Formula & Space group & System & Method & Remark & Formation energy E$_{f}$ [eV] \\
\hline
Mo$_{6}$PtAl & Pm-3 & $\mathrm{V_{Al}}^{0}$, 32-atom host supercell, chemical potentials taken from the elemental phases & DFT (PBE) & - & 3.82 \\
SiGe & P3m1 & neutral Ge vacancy (site 1 of 6), 36-atom cell, Si-rich & SCAN & doubtful: it includes the strain energy of another functional's geometry & 4.07 \\
ordered Si$_{2.5}$Ge$_{0.5}$N$_{4}$ & Pm & $\mathrm{F_{i}}^{0}$, 28-atom host supercell, chemical potentials taken from the elemental phases & DFT (PBEsol) & doubtful: the cell isn't fully relaxed & -0.27 \\
sodium orthosilicate (Na$_{4}$SiO$_{4}$) & P-1 & $\mathrm{V_{Na}}^{0}$ (site 1 of 4), 36-atom host supercell, chemical potentials taken from the elemental phases & PBE+D3 & doubtful: it includes the strain energy of another functional's geometry & 3.78 \\
PbMgSeTe & R3m & neutral Mg interstitial, 28-atom cell, from the pure elements & r2SCAN meta-GGA & - & 1.70 \\
WTaO4 & P-421m & neutral W vacancy, 24-atom cell, from the pure elements & revPBE & doubtful: it includes the strain energy of another functional's geometry & -0.62 \\
InAl2Sb3 & P3m1 & neutral Cu interstitial, 24-atom cell, from the pure elements & MACE-MPA-0+D3(BJ) (machine-learned potential) & - & 1.15 \\
ordered Hg$_{0.4}$Zn$_{0.6}$S & Cm & $\mathrm{Hg_{Zn}}^{0}$ (site 2 of 3), 30-atom host supercell, chemical potentials taken from the elemental phases & PET-OMAD-S (machine-learned potential) & - & 1.23 \\
ordered Sn$_{0.25}$Ge$_{0.75}$ & P-4m2 & $\mathrm{Ge_{Sn}}^{0}$, 32-atom supercell, Sn-rich conditions & DFT (PBE) & - & -0.13 \\
niobium oxide diiodide (NbOI$_{2}$) & P1 & $\mathrm{V_{Nb}}^{0}$, 32-atom host supercell, chemical potentials taken from the elemental phases & MACE-MPA-0+D3(BJ) (machine-learned potential) & - & 4.00 \\
ordered Ge$_{1.5}$Si$_{1.5}$N$_{4}$ & Pm & $\mathrm{V_{Si}}^{0}$ (site 3 of 3), 28-atom host supercell, chemical potentials taken from the elemental phases & DFT (PBE) & doubtful: it includes the strain energy of another functional's geometry & 10.67 \\
ordered In$_{0.6}$Ga$_{0.4}$As$_{0.6}$Sb$_{0.4}$ & Cm & $\mathrm{In_{Sb}}^{0}$ (next to 3 Ga and 1 In), 30-atom host supercell, chemical potentials taken from the elemental phases & DFT (PBE) & - & 1.45 \\
alumina (Al$_{2}$O$_{3}$) & R-3 & $\mathrm{V_{O}}^{0}$, 40-atom supercell, O-rich conditions & DFT (PBE) & doubtful: it includes the strain energy of another functional's geometry & 6.62 \\
cadmium oxide (CdO) & F-43m & $\mathrm{V_{O}}^{0}$, 32-atom supercell, O-rich conditions & MACE-MPA-0 (machine-learned potential) & - & 2.63 \\
ordered Zr$_{0.5}$Ti$_{0.5}$H$_{2}$ & C2/m & $\mathrm{O_{i}}^{0}$, 24-atom host supercell, chemical potentials taken from the elemental phases & WC & doubtful: it includes the strain energy of another functional's geometry & -3.20 \\
Al$_{2}$NP & R3m & $\mathrm{O_{i}}^{0}$, -1.5% biaxial strain in the (0001) plane of the ordered structure, 28-atom supercell, referenced to the pure elements & DFT (PBEsol) & - & -2.17 \\